Task: estimate the ωB97X-D3(BJ) result for gaseous PhPO3H2⁺ (doublet, cation of: phenylphosphonic acid).
Answer: Hirshfeld spin density on each OH group 0.00, spin population (Hirshfeld) of the phosphorus atom 0.00, Hirshfeld spin density on the oxygen bearing no hydrogen atoms 0.00, Hirshfeld spin density on the carbon bearing no hydrogen atoms 0.01, Hirshfeld spin population per CH group (minimum value) 0.01 and max. Hirshfeld spin population per CH group 0.36